HSE run on Hg5S4Se [I4/mmm] finished: calculated energy gap = 0.00 eV
HSE run on Al2Sc6CN [Fm-3m], -2.4% [111] uniaxial strain finished: calculated energy gap = 0.00 eV
r²SCAN run on CuLaSi3 [I4mm] finished: calculated energy gap = 0.00 eV
GW (G₀W₀@r²SCAN) run on Ga5P3AsSb [R3m] finished: calculated energy gap = 0.82 eV
r²SCAN run on LiScSTe [R-3m] finished: calculated energy gap = 1.58 eV
HSE run on GaBiS3 [P2_1/m] finished: calculated energy gap = 2.15 eV
N12 run on AlZn3Sr2 [Cm] finished: calculated energy gap = 0.00 eV
HSE run on Ga3Al3InP4Sb3 [Cm], +1.5% biaxial strain parallel to (001) finished: calculated energy gap = 0.94 eV